SrGeF6 [R-3] by the Bethe-Salpeter equation for an X-ray absorption spectrum (on r2SCAN's bands) -> cross-section at the first peak of the F K edge by the Bethe-Salpeter equation 1.45 Mb
monoclinic lead fluoride sulfate [C2/c] by the Bethe-Salpeter equation for an X-ray absorption spectrum (on r2SCAN's bands) -> cross-section at the first peak of the F K edge by the Bethe-Salpeter equation 2.44 Mb
orthorhombic HoBr2F [Cmcm] by the Bethe-Salpeter equation for an X-ray absorption spectrum (on r2SCAN's bands) -> cross-section at the first peak of the F K edge by the Bethe-Salpeter equation 1.52 Mb
rhombohedral selenium(VI) fluoride [R-3] by the Bethe-Salpeter equation for an X-ray absorption spectrum (on r2SCAN's bands) -> cross-section at the first peak of the F K edge by the Bethe-Salpeter equation 2.53 Mb